Computed values

## Cd3S4Zn in No. 215
DFT (PBEsol) results
mass density: 4.748 g/cc
average nearest-neighbour interatomic distance: 2.406 Å
lattice parameter a: 5.705 Å
average distance from Cd to its 4 nearest neighbors: 2.517 Å
average distance from Zn to its 4 nearest neighbors: 2.340 Å